Computed values

With r²SCAN+rVV10, we obtain for orthorhombic antipolar HfO2 (space group No. 61, Pbca) containing strontium on 6.25% of its cation sites and charge-balancing oxygen vacancies on 3.12% of its O sites (clamped to the polar phase's (001) plane at -2% biaxial strain, in its own lowest orientation, one quasi-random Hf30Sr2O62 cell) a mean Bader charge of Sr of 1.60 e, a mean Bader charge of Hf of 2.72 e and a mean Bader charge of O of -1.37 e. Calculations on orthorhombic antipolar Hf0.25Zr0.75O2 (space group No. 61, Pbca) containing strontium on 6.25% of its cation sites and charge-balancing oxygen vacancies on 3.12% of its O sites (stress-free, one quasi-random Zr23Hf7Sr2O62 cell) with r²SCAN+rVV10 yield a mean Bader charge of Sr of 1.60 e, a mean Bader charge of Zr of 2.68 e, a mean Bader charge of Hf of 2.72 e and a mean Bader charge of O of -1.35 e.